First-principles data

TiNb3 (space group Fm-3m) / vdW-DF-cx / density of states within about 0.2 eV of the Fermi level: 1.735 states/eV per atom / mean Fermi velocity: 4.190 10⁵ m/s